crystal	symmetry	system	method	remark	result
Ga₂ZnO₄ spinel	-	point defect Rh_Zn, 1 in 4	PBEsol	-	net μ_spin per cell 3 μB; highest spin moment of any atom 1.865 μB
Zn₄K₂SrRb₅Ge₄	No. 8	far pair	r2SCAN	doubtful	net μ_spin per cell 0.000 μB
Sc₂LuLaSe₆	No. 156	point defect V_Sc⁰ (site 2 of 2), 30-atom cell	PBEsol	-	net μ_spin per cell 1.06 μB; highest spin moment of any atom 0.091 μB
TiLaNO₂	No. 1	point defect As_O (site 6 of 8), 12.5% As	r2SCAN	doubtful: the moment doesn't fit the electron count, so bands are partly filled on this k-mesh	net μ_spin per cell 0.879 μB; highest spin moment of any atom 0.358 μB
In₃PAs₂	No. 156	point defect V_In⁰ (site 3 of 6), 48-atom cell	r2SCAN	doubtful: the moment doesn't fit the electron count, so bands are partly filled on this k-mesh	net μ_spin per cell 0.556 μB; highest spin moment of any atom 0.123 μB
VNbNa₂S₄	No. 187	point defect S_Na⁰, 32-atom cell	AM05	doubtful	net μ_spin per cell 0.031 μB; highest spin moment of any atom 0.008 μB
Cu₃Sr₂O₅	No. 65	point defect Co_Cu (site 1 of 2), 1 in 12	HISS	doubtful: the run may have ended in a false, metastable or unconverged electronic or spin state	net μ_spin per cell 8 μB
NiFe₄CuO₈	No. 12	point defect Mn_Fe (4-fold site), 12.5% Mn	r2SCAN	doubtful	net μ_spin per cell 40.99 μB; highest spin moment of any atom 4.074 μB